| compound | space group | case | theory | remark | result |
|---|---|---|---|---|---|
| orthorhombic CaRhIn4 | Pmma | r²SCAN geometry, b < c < a setting | PBEsol + Boltzmann transport with a constant mean free path | the same calculation in r2SCAN missed its lab check | 295 K ordinary Hall coeff. (low field, B along a, − for electrons, + for holes) 7.25 ×10⁻¹⁰ m³/C; 295 K ordinary Hall coeff. (low field, B along b, − for electrons, + for holes) 4.77 ×10⁻¹⁰ m³/C; low-field ordinary Hall coefficient R_H at 295 K for B ∥ c 9.77 ×10⁻¹⁰ m³/C; ordinary ⟨R_H⟩ (295 K, B → 0, orientation average) 7.26 ×10⁻¹⁰ m³/C |
| isolated neutral Ag–I atom pair | - | collision: head-on, energy: CM frame, electronic state: lowest found | scalar-relativistic PBE0 | not checked against measurements | distance of closest approach at 1000 eV 0.726 Å; distance of closest approach at 3000 eV 0.524 Å |
| 2H-molybdenum disulfide | - | substitutional Zn on the Mo site, Δμ_i = 0 for all elements, relative to the elemental phases | rev-vdW-DF2 with HSE06 band edges | not checked against measurements | energy of defect formation with the Fermi level at the gap centre 4.83 eV; most stable charge state with the Fermi level at midgap -1 e |
| a Ge dangling bond (backed by two Ge and one O) near the interface of GeO2 on Ge(001) | - | 0.9 Å into the Ge from interface 1, total charge +1, reaction: Ge-H + H in a bond of the channel → bare Ge + H2 | DFT (r2SCAN) | one path at one site in one model; more than one step, with one saddle converged; not checked against measurements | activation barrier in the forward direction 1.24 eV; activation energy for the reverse reaction, E_a,r 1.18 eV |
| isolated neutral Cu–Hg atom pair | - | spin-polarized (unrestricted), lowest state found | scalar-relativistic r²SCAN | - | 2M_S at R = 1.4 Å 1; 2M_S at R = 1.5 Å 1; 2M_S at R = 1.6 Å 1; 2M_S at R = 1.8 Å 1; 2M_S at R = 2 Å 1; 2M_S at R = 2.2 Å 1 |
| ZrO2 | Pca21 | Ag on Zr's site | hybrid DFT (HSE06) | less sure for a partly filled d or f shell; the host's gap may be too narrow | trap level E_t − E_v (2-/3-) 2.67 eV; trap depth E_c − E_t (2-/3-) 2.85 eV |
| isolated neutral Rb–Hg atom pair | - | μ < 0 if Hg is δ−, lowest-energy electronic solution found | scalar-relativistic r²SCAN | - | dipole at 1.4 Å internuclear separation -6.11 D; dipole at 1.5 Å internuclear separation -6.43 D; dipole at 1.6 Å internuclear separation -6.67 D; dipole at 1.8 Å internuclear separation -6.98 D; dipole at 2 Å internuclear separation -7.16 D; dipole at 2.2 Å internuclear separation -7.32 D |
| isolated neutral Fe–Bi atom pair | - | lowest state found, E(AB) − E(A) − E(B) | scalar-relativistic Hartree-Fock | not checked against measurements; lacks spin-orbit coupling, which matters here | two-body interaction energy at 1.6 Å separation 19.67 eV; two-body interaction energy at 1.8 Å separation 9.153 eV; two-body interaction energy at 2 Å separation 4.282 eV; two-body interaction energy at 2.2 Å separation 2.052 eV; two-body interaction energy at 2.4 Å separation 0.800 eV |
| clean Si(111)-2x2, adatom model | - | reaction SiH2Cl2(g) → SiH2Cl* + Cl* (dissociative adsorption; SiH2Cl goes to the Si rest atom and Cl to the Si adatom) at an adatom and the nearest rest atom (bare Si and bare Si), A = 1.54 nm² per surface cell | transition-state theory on rev-vdW-DF2//r²SCAN+rVV10 | r2SCAN+rVV10 missed its lab check on barriers | log10 of the rate in s⁻¹ per unoccupied site for gas-phase reactant at 1 Torr crossing the barrier at 400 °C 1.7; log10 of the rate in s⁻¹ per unoccupied site for gas-phase reactant at 1 Torr crossing the barrier at 600 °C 1.7; log10 of the rate in s⁻¹ per unoccupied site for gas-phase reactant at 1 Torr crossing the barrier at 800 °C 1.8; log10 of the rate in s⁻¹ per unoccupied site for gas-phase reactant at 1 Torr crossing the barrier at 1000 °C 1.8; log₁₀ of the first-order rate constant for reaction from the adsorbed state, in s⁻¹, at 400 °C 9.7; log₁₀ of the first-order rate constant for reaction from the adsorbed state, in s⁻¹, at 600 °C 10.1 |
| sphalerite-type AlN with Cr occupying 25% of the cation sublattice | - | fully relaxed, single Al36Cr12N48 SQS | r²SCAN+rVV10 | not checked against measurements; an electronic state is unsure | unit-cell parameter a 4.396 Å |
| vapor-phase elimination of atomic Cl from CHCl3 to give CHCl2 | - | - | r²SCAN-D4//ωB97X-D3(BJ) | not checked against measurements | 0 K bond dissociation energy 2.97 eV |
| layered Ruddlesden-Popper perovskite Sr2ZrO4 | - | film orientation: (001), biaxial strain: -2%, space group: Pbca | HSE06 on r²SCAN+rVV10 geometries | not checked against measurements | calculated band gap 5.5 eV |
| clean (-111) surface of monoclinic HfO2 | - | ordered monolayer of the phosphonic acid C11H23O3P (R-PO(OH)2 → RPO3H* + H*, R = undec-10-enyl, H* on a surface anion) | rev-vdW-DF2 | this kind of calculation missed its lab check; at one density or more, a proton has passed between the heads, so the equation gives their average form; at one density or more, protons moved, so the layer isn't quite the equation's product | more stable of the coverages 2.29 and 4.58 by energy per molecule 2.29 molecules/nm² |
| alpha-quartz silica | - | substitutional As on the Si site paired with the F interstitial, charge +1, spin 1/2, about C1 symmetry, nucleus: Si with 4 O at 1.60 to 1.65 Å, 2.57 Å from the atom with the most spin | PBEsol on HSE06 geometries | the isotropic part lacks core polarization | ²⁹Si isotropic hf coupling (A_xx + A_yy + A_zz)/3 12.8 MHz; A_dip(²⁹Si) (A∥ = A_iso + 2A_dip) -0.76 MHz |
| bare TiN(100) vs. amorphous SiO2 (4.1 OH nm⁻²) | - | initial uptake of (cyclopentadienyl)indium with no inhibitor, 10 Pa precursor partial pressure | transition-state theory on r²SCAN+rVV10 (no better than guessing on published processes) | this method missed its lab check on sticking probabilities; first steps on ideal surfaces, not a film's selectivity; one patch of a glass that a learned potential made; the limits are for a further step that takes 1 s or no time; the reference surface relaxed to a lower form; the slab has a lower form; this approach missed its lab check on selectivity; uptake on TiN(100) may be too low | lower limit of log10 of the uptake rate on TiN(100) over that on SiO2 at 150 °C 0.8; lower limit of log10 of the uptake rate on TiN(100) over that on SiO2 at 250 °C -1.9; lower limit of log10 of the uptake rate on TiN(100) over that on SiO2 at 350 °C -3.7; upper-bound log10 uptake-rate ratio TiN(100)/SiO2 at 150 °C 2.5; upper-bound log10 uptake-rate ratio TiN(100)/SiO2 at 250 °C 2.1; upper-bound log10 uptake-rate ratio TiN(100)/SiO2 at 350 °C 1.7 |
| Σ9 (110)/(-7-78)[1-10] asymmetric tilt grain boundary in bcc Mo | - | - | DFT (r2SCAN) | not checked against measurements | W_sep 4.00 J/m² |
| otherwise H-terminated Si(110) | - | reaction AsH3(g) → AsH2* + H* (dissociative adsorption) at two bonded surface atoms (bare Ge and bare Ge), A = 1.25 nm² per surface cell | r²SCAN+rVV10 | - | transition-state interatomic distance of the As–Ge bond made in the reaction 2.46 Å; transition-state interatomic distance of the H–Ge bond made in the reaction 2.02 Å; TS bond length of the As–H bond that is cleaved 1.71 Å; lower bound on ν_imag at the transition state 839 cm^-1 |
| isolated neutral Y–Te atom pair | - | lowest state found, E(AB) − E(A) − E(B) | scalar-relativistic ωB97M-V | not checked against measurements | two-body interaction energy at 0.8 Å separation 608.6 eV; two-body interaction energy at 0.9 Å separation 383.2 eV; two-body interaction energy at 1 Å separation 252.4 eV; two-body interaction energy at 1.1 Å separation 171.3 eV; two-body interaction energy at 1.2 Å separation 117.8 eV; two-body interaction energy at 1.3 Å separation 81.05 eV |
| interstitial H in amorphous Ga-Zn oxide (Ga:Zn = 1:5) | - | charge +1, as a hydroxyl whose O is bonded to Zn at 1.99 Å, Zn at 2.09 Å, Zn at 2.10 Å, with the next O 2.65 Å from H | DFT (r2SCAN) | a learned potential made the glass; this method's wavenumbers just missed their lab check | harmonic O–H bond-stretching wavenumber 3711 cm^-1; interatomic distance of the O–H bond 0.968 Å; Bader atomic charge of H 0.57 e |
| low-density amorphous InGaZnO4 (5.53 g/cm³) | - | O atom (bonded to 1 In, 1 Ga and 2 Zn at 1.86 to 2.20 Å), pristine, quenched model 2 | DFT (r2SCAN) | such values missed their lab check; a learned potential made the glass | ¹⁷O quadrupole coupling C_Q (eQV_zz/h) 3.80 MHz; asymmetry η_Q of the quadrupole coupling tensor 0.67 |
| gas-phase reaction WO2 → WO + O | - | - | r²SCAN-D4//PBE0-D3(BJ) | not checked against measurements; spin-orbit coupling is treated only roughly; a ground state's spin is unsure | BDE at 298 K 706.6 kJ/mol |
| gas-phase dissociation Mo(C4H6)(CO)3 → Mo(CO)3 + 1,3-C4H6 | - | ligand: butadiene | PBE0-D3(BJ)//ωB97X-D3(BJ) | not checked against measurements | 0 K bond dissociation energy 2.33 eV |
| a-Si3N4 surface bearing 4.3 NH2 groups and 4.3 NH groups per nm² | - | reaction N-H* + MoO2Cl2 → N-MoO2Cl* + HCl at a full inhibitor layer of pivalic acid (bound by tBuCOOH + NH2* → C5H9O2* + NH3; 3.4 per nm²), less one molecule per cell,, A = 1.16 nm² per cell | rev-vdW-DF2//r²SCAN+rVV10 | not checked against measurements; its edge-sharing tetrahedra may be unusually reactive; one patch of a glass that a learned potential made; the slab has a lower form | TS energy relative to separated reactants 0.55 eV; barrier height measured from the adsorbed state 1.38 eV; ΔE, separated reactants → adsorbed products 0.36 eV; E(separated products) − E(separated reactants) 0.26 eV |
| In-Zn-O in the amorphous phase (In:Zn at. ratio 1:5) | - | O atom (bonded to 1 In and 3 Zn; 3.99 Å from the defect) at interstitial H (charge -1; as a hydroxyl; nearest metals In at 2.3 Å, Zn at 2.4 Å, Zn at 2.5 Å, Zn at 2.5 Å and Zn at 2.6 Å) | LAK on r²SCAN geometries | such values missed their lab check; a learned potential made the glass; metals trap two of the electrons, and in HSE06 such forms are almost never as stable as charge +1; the sign means little, as η is near 1 | ¹⁷O quadrupole coupling C_Q (eQV_zz/h) 1.86 MHz |
| tetragonal barium titanate | P4mm | substitutional As on the Ti site | DD-RSH-CAM | the perfect host is probably unstable at 0 K; this method missed its lab check | trap level E_t − E_v (1+/1-) 2.97 eV; trap depth E_c − E_t (1+/1-) 1.39 eV |
| polar orthorhombic (Pca21) ZrO2 with Ti on 3.12% of the cation sites | - | stress-free, one quasi-random Zr31TiO64 cell, single domain, axis 1 the long one and 3 along the polarization as counted from fluorite | hybrid DFT (HSE06) | not checked against measurements | d33 piezoelectric coefficient -1.9 pm/V; d31 piezoelectric coefficient -6.6 pm/V; d32 piezoelectric coefficient -2.8 pm/V; d15 piezoelectric coefficient -5.7 pm/V; d24 piezoelectric coefficient 7.0 pm/V; effective thin-film piezoelectric constant d33,f, clamped in plane, along c -4.16 pm/V |
| wurtzite AlN | P63mc | Mg on Al's site next to a vacancy of Al, in the lowest form on its migration path | DFT (PBEsol) | the pair may not be bound; a rival form or path lies close; not checked against measurements | minimum eigenvalue of the elastic dipole tensor P(q = -4), electron chemical potential at the VBM (positive for a defect that expands the host) -13.0 eV; intermediate principal value of the elastic dipole tensor (positive = expansive) for charge state -4, Fermi level at the VBM 33.0 eV; maximum principal elastic dipole, charge -4, E_F − E_VBM = 0 (positive for expansion) 33.7 eV |
| Pca2₁ ZrO2 with 12.5% Ti on the cation sites | - | (111) film, in-plane biaxial strain +2%, a single quasi-random Zr28Ti4O64 configuration | HSE06 on r²SCAN+rVV10 geometries | not checked against measurements; the polar phase is strongly distorted | calculated band gap (counting any defect levels) 4.8 eV |
| intermediate (IM) on the aqueous-phase pathway for Sc–N bond breaking by HF in the Sc(OH)2(H2O)-NHSc(OH)2(H2O) cluster model of ScN | - | 3 further explicit waters, etchant at 1 mol/L, a path on which the metal first binds the new group; at this point: with the bond whole and a new group other than water on the metal | ωB97M-V/SMD//B3LYP-D4 | - | WBI of the Sc–N bond to the leaving group 0.48; IAO charge on the central Sc atom 1.40 e; intrinsic atomic orbital (IAO) charge of the departing nitrogen -1.01 e; Wiberg bond index (WBI) for the new Sc-F bond 0.65 |
| interstitial Mg in Si-rich a-SiN:H (13 at.% H) | - | q = 0, mean over supercells | DFT (r2SCAN) | the glass is a bond-switching model | transition-state total magnetic moment for migration 0 μ_B; minimum Mg–neighbour separation at the saddle point of the migration path 1.89 Å; saddle-point strain energy of the amorphous network during migration 3.96 eV |
| dissociation of adsorbed CH2NH into adsorbed CH2N and H on Ru(10-11) | - | - | harmonic transition-state theory on r²SCAN+rVV10//rev-vdW-DF2 | the same calculation in rev-vdW-DF2 missed its lab check on barriers | log10(k_f/s⁻¹) at 200 °C 2.9; log10(k_f/s⁻¹) at 300 °C 4.8; log10(k_f/s⁻¹) at 400 °C 6.1; log10 of the reverse reaction rate per site in s⁻¹ at unit coverages and 300 °C 0.9; log10 of the reactive sticking coefficient at 300 °C 0.0 |
| Ag | Fm-3m | in shear on (111) along [11-2], other stresses relaxed | RPBE | so low a stress is rough, and there may be a later peak | true shear stress τ at γ = 1.4% 0.20 GPa; true shear stress τ at γ = 3.5% 0.47 GPa; true shear stress τ at γ = 7% 0.80 GPa; true shear stress τ at γ = 10.5% 0.98 GPa; true shear stress τ at γ = 12.2% 1.01 GPa; true shear stress τ at γ = 14% 1.03 GPa |